DFT results

Q: What does r²SCAN give for Ti2Al (P63/mmc)?
A: The density of states at the Fermi energy is 1.00 per eV per atom.

Q: What does r²SCAN give for BaPtSbO6 (P312)?
A: The density of states at the Fermi energy is 0.14 per eV per atom.

Q: What does r²SCAN give for intermetallic Pd₃PtBi₂ (Immm, orthorhombic)?
A: The density of states at the Fermi energy is 0.59 per eV per atom.

Task: estimate the r²SCAN result for the strontium calcium tin nitride Sr₂Ca₅Sn₃N₂ (Cmmm, orthorhombic).
Answer: density of states at the Fermi energy 0.10 per eV per atom

Task: estimate the r²SCAN result for VNi6Pd (P4/mmm).
Answer: density of states at the Fermi energy 1.17 per eV per atom

Q: What does r²SCAN give for Zr2Ni3Al9 (C2/c)?
A: The density of states at the Fermi energy is 0.37 per eV per atom.

Task: estimate the r²SCAN result for Mn4Al3 (C2/m).
Answer: density of states at the Fermi energy 0.75 per eV per atom

Q: What does r²SCAN give for Y8Zn2In (C2/m)?
A: The density of states at the Fermi energy is 0.81 per eV per atom.

Task: estimate the r²SCAN result for CrSbS₂ (R3̄m, rhombohedral).
Answer: density of states at the Fermi energy 0.15 per eV per atom

Q: What does r2SCAN+rVV10 give for ZrTeSe2 (P21/m)?
A: The density of states at the Fermi energy is 0.046 per eV per atom.

Q: What does r²SCAN give for intermetallic Mg₄In₄Ga (I4/mmm, tetragonal)?
A: The density of states at the Fermi energy is 0.34 per eV per atom.

Q: What does r²SCAN give for the palladium rhodium vanadium sulfide PdRhVS₄ (Imma, orthorhombic)?
A: The density of states at the Fermi energy is 0.69 per eV per atom.